Simulation summary

## Y2RuIr3Ge4 [P-4m2]
r²SCAN results
colour CIELAB (L*): 76
colour CIELAB (a*): 0.00
colour CIELAB (b*): 2
colour CIELAB (C*): 2

## monoclinic cesium aluminum selenide CsAlSe₂ [C2/c, No. 15]
r2SCAN+rVV10 results
computed band gap: 3.43 eV

## Sc3MgPd4 [I4/mmm]
r²SCAN results
formation energy: -0.87 eV per atom

## tetragonal strontium iron rhodium oxide Sr₃FeRhO₇ [I4mm, No. 107]
r2SCAN+U results
log moment slope with log volume: 0.42
hydrostatic bulk modulus: 141 GPa

## monoclinic scandium oxide Sc₅O₆ [C2/m, No. 12]
r²SCAN results
absorption of a small sphere in water (400 to 700 nm): 63 μm²/μm³
absorption of a small sphere in water (700 to 1350 nm): 8.2 μm²/μm³

## orthorhombic platinum ditelluride [Cmcm, No. 63]
r2SCAN+rVV10 results
mean Bader charge (Pt): -0.45 e
mean Bader charge (Te): 0.22 e

## tetragonal cobalt palladium platinum silicide Co₂PdPtSi₂ [P4mm, No. 99]
r²SCAN results
formation energy: -0.46 eV per atom

## tetragonal intermetallic Sr₂MgPd₄In₃ [P4̄m2, No. 115]
r²SCAN results
unscreened plasma energy of free electrons: 4.80 eV
least unscreened plasma energy over polarisations: 3.97 eV
lowest plasmon: 10.31 eV
plasmonic quality −ε1/ε2 at 633 nm: 1.1
sunlight absorbed by an opaque piece: 29 %
daylight through a 10 nm film: 45 %

## orthorhombic C₂O₂Cl₂ [Pbca, No. 61]
r2SCAN+rVV10 results
distance to the next valence band: 0.00 eV

## hexagonal Cu₂SbTe₂ [P6₃/mmc, No. 194]
r2SCAN+rVV10 results
nearest neighbours (Cu–Te): 2.63 Å
nearest neighbours (Cu–Sb): 2.72 Å

## orthorhombic ordered Sr₀.₇₅Ca₀.₂₅S [Cmmm, No. 65]
r2SCAN+rVV10 shifted to the HSE06 gap results
onset of direct absorption at 1 per μm: 3.93 eV
computed onset above band gap: 0.52 eV
onset of direct absorption at 10 per μm: 4.11 eV
direct absorption at 589 nm: 0.00 per μm
efficiency of an ideal solar cell 0.5 μm thick by direct absorption: 0.1 %

## hexagonal manganese nickel germanide MnNi₃Ge₂ [P6₃/mmc, No. 194]
r²SCAN results
states at the Fermi level per eV per atom of its element (Mn 3d): 0.52
states at the Fermi level per eV per atom of its element (Ni 3d): 0.61
states at the Fermi level per eV per atom of its element (Ge 4s): 0.088
states at the Fermi level per eV per atom of its element (Ge 4p): 0.29

## Ho2NiSn6 [Cmmm]
r²SCAN results
volume: 23.9 Å³ per atom

## KMg2MoF8 [C2/m]
r2SCAN+U results
energy above hull: 91 meV/atom
density: 3.20 g/cm³

## triclinic cesium lithium neptunium sulfide Cs₂LiNp₃S₈ [P1, No. 1]
r2SCAN+rVV10 results
computed band gap: 0.56 eV

## triclinic C₁₇H₁₈N₄S [P1̄, No. 2]
r2SCAN+rVV10 results
distance to the next valence band: 0.00 eV